{"compound": "Ni₂PtSn₄", "space_group": "R3̄m", "system": "spin-orbit: if heavy", "method": "the bands' velocities (r²SCAN, with PBEsol's spin-orbit correction)", "plasma energy in r2SCAN, with any correction for spin-orbit coupling [eV]": 6.04}
{"compound": "TaSiP", "space_group": "P4/nmm", "system": "spin-orbit: if heavy", "method": "the bands' velocities (r²SCAN, with PBEsol's spin-orbit correction)", "plasma energy in r2SCAN, with any correction for spin-orbit coupling [eV]": 2.40}
{"compound": "Sc₃SnN", "space_group": "Pm3̄m", "system": "spin-orbit: if heavy", "method": "the bands' velocities (r²SCAN, with PBEsol's spin-orbit correction)", "plasma energy in r2SCAN, with any correction for spin-orbit coupling [eV]": 3.74}
{"compound": "TaP", "space_group": "P-6m2", "system": "spin-orbit: if heavy", "method": "the bands' velocities (r²SCAN, with PBEsol's spin-orbit correction)", "plasma energy in r2SCAN, with any correction for spin-orbit coupling [eV]": 1.71}
{"compound": "Pt₄Te₃Se", "space_group": "R3m", "system": "spin-orbit: if heavy", "method": "the bands' velocities (r²SCAN, with PBEsol's spin-orbit correction)", "plasma energy in r2SCAN, with any correction for spin-orbit coupling [eV]": 5.01}
{"compound": "NaCl-type ThP", "system": "spin-orbit: if heavy", "method": "the bands' velocities (r²SCAN, with PBEsol's spin-orbit correction)", "plasma energy in r2SCAN, with any correction for spin-orbit coupling [eV]": 5.63}
{"compound": "TaVN", "space_group": "P4/nmm", "system": "spin-orbit: if heavy", "method": "the bands' velocities (r²SCAN, with PBEsol's spin-orbit correction)", "plasma energy in r2SCAN, with any correction for spin-orbit coupling [eV]": 5.05}
{"compound": "LiCu2Sn", "space_group": "P63/mmc", "system": "spin-orbit: if heavy", "method": "the bands' velocities (r²SCAN, with PBEsol's spin-orbit correction)", "plasma energy in r2SCAN, with any correction for spin-orbit coupling [eV]": 6.09}
{"compound": "Sc5Bi4Te", "space_group": "I4/m", "method": "the bands' velocities (r²SCAN, with PBEsol's spin-orbit correction)", "plasma energy in r2SCAN, with any correction for spin-orbit coupling [eV]": 2.94}
{"compound": "Hf₃C₂N", "space_group": "I4/mmm", "system": "spin-orbit: if heavy", "method": "the bands' velocities (r²SCAN, with PBEsol's spin-orbit correction)", "plasma energy in r2SCAN, with any correction for spin-orbit coupling [eV]": 5.70}
{"compound": "NbSn", "space_group": "P6/mmm", "system": "spin-orbit: if heavy", "method": "the bands' velocities (r²SCAN, with PBEsol's spin-orbit correction)", "plasma energy in r2SCAN, with any correction for spin-orbit coupling [eV]": 3.21}
{"compound": "C49 HfSi₂", "system": "spin-orbit: if heavy", "method": "the bands' velocities (r²SCAN, with PBEsol's spin-orbit correction)", "plasma energy in r2SCAN, with any correction for spin-orbit coupling [eV]": 3.85}
{"compound": "BaPt3Zn2", "space_group": "P6/mmm", "system": "spin-orbit: if heavy", "method": "the bands' velocities (r²SCAN, with PBEsol's spin-orbit correction)", "plasma energy in r2SCAN, with any correction for spin-orbit coupling [eV]": 4.85}
{"compound": "Sc₄SnSb₃", "space_group": "Pm3̄m", "system": "spin-orbit: if heavy", "method": "the bands' velocities (r²SCAN, with PBEsol's spin-orbit correction)", "plasma energy in r2SCAN, with any correction for spin-orbit coupling [eV]": 3.13}
{"compound": "RbAuZn", "space_group": "P3̄m1", "system": "spin-orbit: if heavy", "method": "the bands' velocities (r²SCAN, with PBEsol's spin-orbit correction)", "plasma energy in r2SCAN, with any correction for spin-orbit coupling [eV]": 3.93}
{"compound": "HfSiAs", "space_group": "P4/nmm", "system": "spin-orbit: if heavy", "method": "the bands' velocities (r²SCAN, with PBEsol's spin-orbit correction)", "plasma energy in r2SCAN, with any correction for spin-orbit coupling [eV]": 5.08}
{"compound": "Pt₄TeSe₃", "space_group": "Cm", "system": "spin-orbit: if heavy", "method": "the bands' velocities (r²SCAN, with PBEsol's spin-orbit correction)", "plasma energy in r2SCAN, with any correction for spin-orbit coupling [eV]": 4.43}
{"compound": "Th2Bi3Te", "space_group": "P4mm", "system": "spin-orbit: if heavy", "method": "the bands' velocities (r²SCAN, with PBEsol's spin-orbit correction)", "plasma energy in r2SCAN, with any correction for spin-orbit coupling [eV]": 4.03}
{"compound": "Ta₂W₂Mo₂C₃N₃", "space_group": "Imm2", "system": "spin-orbit: if heavy", "method": "the bands' velocities (r²SCAN, with PBEsol's spin-orbit correction)", "plasma energy in r2SCAN, with any correction for spin-orbit coupling [eV]": 2.84}
{"compound": "CsAu₃In₆", "space_group": "R3̄m", "system": "spin-orbit: if heavy", "method": "the bands' velocities (r²SCAN, with PBEsol's spin-orbit correction)", "plasma energy in r2SCAN, with any correction for spin-orbit coupling [eV]": 4.13}
{"compound": "ScHfTiB₆", "space_group": "P6̄m2", "system": "spin-orbit: if heavy", "method": "the bands' velocities (r²SCAN, with PBEsol's spin-orbit correction)", "plasma energy in r2SCAN, with any correction for spin-orbit coupling [eV]": 5.15}
{"compound": "CsY₄BiTe₄", "space_group": "R3m", "system": "spin-orbit: if heavy", "method": "the bands' velocities (r²SCAN, with PBEsol's spin-orbit correction)", "plasma energy in r2SCAN, with any correction for spin-orbit coupling [eV]": 2.89}
{"compound": "Sc₅SiTe₅", "space_group": "C2/m", "method": "the bands' velocities (r²SCAN, with PBEsol's spin-orbit correction)", "plasma energy in r2SCAN, with any correction for spin-orbit coupling [eV]": 2.51}
{"compound": "ScPt2Al", "space_group": "P63/mmc", "system": "spin-orbit: if heavy", "method": "the bands' velocities (r²SCAN, with PBEsol's spin-orbit correction)", "plasma energy in r2SCAN, with any correction for spin-orbit coupling [eV]": 4.38}
{"compound": "HfPd₄Al", "space_group": "I4/mmm", "system": "spin-orbit: if heavy", "method": "the bands' velocities (r²SCAN, with PBEsol's spin-orbit correction)", "plasma energy in r2SCAN, with any correction for spin-orbit coupling [eV]": 3.22}
{"compound": "Mo₅P₄Te₂", "space_group": "R3m", "system": "spin-orbit: if heavy", "method": "the bands' velocities (r²SCAN, with PBEsol's spin-orbit correction)", "plasma energy in r2SCAN, with any correction for spin-orbit coupling [eV]": 3.09}
{"compound": "Y5Bi4S", "space_group": "R-3m", "system": "spin-orbit: if heavy", "method": "the bands' velocities (r²SCAN, with PBEsol's spin-orbit correction)", "plasma energy in r2SCAN, with any correction for spin-orbit coupling [eV]": 2.42}
{"compound": "Sc4Rh3Ir", "space_group": "Im-3m", "system": "spin-orbit: if heavy", "method": "the bands' velocities (r²SCAN, with PBEsol's spin-orbit correction)", "plasma energy in r2SCAN, with any correction for spin-orbit coupling [eV]": 3.76}
{"compound": "TaWMo2", "space_group": "Fm-3m", "system": "spin-orbit: if heavy", "method": "the bands' velocities (r²SCAN, with PBEsol's spin-orbit correction)", "plasma energy in r2SCAN, with any correction for spin-orbit coupling [eV]": 6.90}
{"compound": "Mg₃Ta₃W₂Au₄", "space_group": "P4/mmm", "system": "spin-orbit: if heavy", "method": "the bands' velocities (r²SCAN, with PBEsol's spin-orbit correction)", "plasma energy in r2SCAN, with any correction for spin-orbit coupling [eV]": 4.52}
{"compound": "Hf₂ZrInB₄", "space_group": "P3m1", "system": "spin-orbit: if heavy", "method": "the bands' velocities (r²SCAN, with PBEsol's spin-orbit correction)", "plasma energy in r2SCAN, with any correction for spin-orbit coupling [eV]": 3.40}
{"compound": "LiAg₄Au₄", "space_group": "I4/mmm", "system": "spin-orbit: if heavy", "method": "the bands' velocities (r²SCAN, with PBEsol's spin-orbit correction)", "plasma energy in r2SCAN, with any correction for spin-orbit coupling [eV]": 6.46}